DFT results

formula & symmetry & theory & result & observed \\
\hline
CuVNb & #11 & DFT (r2SCAN) & mean atomic volume 14.4 Å^3/atom & - \\
CuPt6Y & #123 & DFT (r2SCAN) & unscreened Drude plasma energy 4.90 eV; minimum unscreened ħω_p over polarizations 4.60 eV; position of the lowest plasmon resonance 21.63 eV; plasmonic quality factor −ε1/ε2 at 633 nm 0.13; solar absorptance αs (opaque) 35 %; light transmittance τv of a 10 nm layer 19 % & - \\
BN & F-43m & r2SCAN + spin-orbit coupling & Eg (r2SCAN+SOC) 5.00 eV & band gap 6.4 eV (zincblende, 300 K) \\
TlRbO & #12 & r2SCAN+rVV10 & energy offset between the first and second valence bands 0.76 eV & - \\
TiMgKCl6 & #15 & r2SCAN+U+rVV10 & net spin moment 0.11 μB per atom & - \\
Ba2InGa2 & C2/c & DFT (r2SCAN) & mean Ba Bader volume 30.4 Å^3; mean In Bader volume 37.7 Å^3; mean Ga Bader volume 31.0 Å^3 & - \\
Ga16Rh7Hf6 & #225 & DFT (r2SCAN) & D(EF) with spin-orbit interaction 0.46 per eV per atom & - \\
κ-FeMo4Hf9 & - & DFT (r2SCAN) & net spin moment 0.08 μB per atom & - \\
Rb2AgCuCl6 & I4/mmm & r2SCAN+U+rVV10 & Ag-4d N(EF) per eV per Ag atom 0.38; Cu-3d N(EF) per eV per Cu atom 0.17; Cl-3p N(EF) per eV per Cl atom 0.17 & - \\
InNiLa & #12 & DFT (r2SCAN) & number of electrons in occupied 5d states per La atom 2.3; mean energy of the filled lanthanum 5d states measured from the Fermi level -2.34 eV; number of electrons in occupied 4f states per La atom 0.2; mean energy of the filled lanthanum 4f states measured from the Fermi level -1.66 eV; number of electrons in occupied 3d states per Ni atom 8.9; mean energy of the filled nickel 3d states measured from the Fermi level -2.03 eV & - \\
Np3LaTl4O12 & #229 & DFT (r2SCAN) & energy offset ΔE to the next same-spin valence band 0.37 eV & - \\
BaSr5Zn6 & Cmmm & DFT (r2SCAN) & ratio of absorption cross-section to particle volume for a small sphere suspended in water at wavelengths of 400 to 700 nm 38 μm²/μm³; ratio of absorption cross-section to particle volume for a small sphere suspended in water at wavelengths of 700 to 1350 nm 7.2 μm²/μm³ & - \\